Computed values

When GaAlAsP (space group Pm) (-3% uniaxial strain along [010]) is calculated with DFT-PBEsol, the volume is 21 Å³ per atom.
When PtCoPd (space group Imm2, no. 44) is calculated with DFT-PBEsol, the density is 14.74 g/cm³, the mean distance to the nearest neighbour is 2.626 Å, the lattice constant a is 2.684 Å, the lattice constant b is 3.724 Å and the mean distance from the Pt site to its 12 nearest neighbours is 2.677 Å.